DFT results

| Compound | Symmetry | System | Method | Remark | ΔE_sub [eV] |
|---|---|---|---|---|---|
| omega-phase titanium | - | substitutional Cr atom (Cr_{Ti}) (11-fold site), 1/36 substitution | GGA-PBEsol | - | 0.8 |
| orthorhombic IrNiCu2Al4 | No. 35 | Co atom occupying an Ir lattice site (Co_{Ir}), 1/4 substitution | HSE | - | 1.8 |
| hexagonal LaRh6Ge3As | No. 187 | Bi atom occupying a Ge lattice site (Bi_{Ge}), 1/9 substitution | rev-vdW-DF2 | doubtful: it includes the strain energy of another functional's geometry | 2.1 |
| CuCo2As2O8 | P-1 | Sb substituting for As, 1 in 8 | TM | doubtful: it includes the strain energy of another functional's geometry | 0.7 |
| tetragonal Nb4N3 | - | Cr atom occupying a Nb lattice site (Cr_{Nb}) (5-fold site), 1/20 substitution | r²SCAN | - | 1.2 |
| tetragonal YPt6Ga | No. 123 | Pd atom occupying a Pt lattice site (Pd_{Pt}) (next to 2 Ga, 8 Pt and 2 Y), 1/24 substitution | r2SCAN+SOC | doubtful: it includes the strain energy of another functional's geometry | 0.0 |
| tetragonal ZrNi4P2 | No. 136 | Hf atom occupying a Zr lattice site (Hf_{Zr}), 1/4 substitution | rev-vdW-DF2 | doubtful: it includes the strain energy of another functional's geometry | 0.1 |
| triclinic Pt4Pd5In4 | No. 2 | Zn atom occupying an In lattice site (Zn_{In}), 1/8 substitution | GGA-PBEsol | - | 0.2 |
| tetragonal Ca10Bi4O3 | No. 139 | N atom occupying an O lattice site (N_{O}) (6-fold site), 1/6 substitution | GGA-PBEsol | doubtful | 2.3 |
| full-Heusler Co2FeSi | - | Re atom occupying a Si lattice site (Re_{Si}), 1/8 substitution | r²SCAN | doubtful | 3.0 |
| monoclinic Ca2LaRuO6 | No. 7 | Sr atom occupying a Ca lattice site (Sr_{Ca}) (6-fold site), 1/8 substitution | SevenNet-l3i5 (machine-learned potential) | not the ground state | 0.9 |
| tetragonal Cs2CuAuCl6 | No. 139 | F atom occupying a Cl lattice site (F_{Cl}) (next to 1 Au), 1/18 substitution | r²SCAN | - | -1.0 |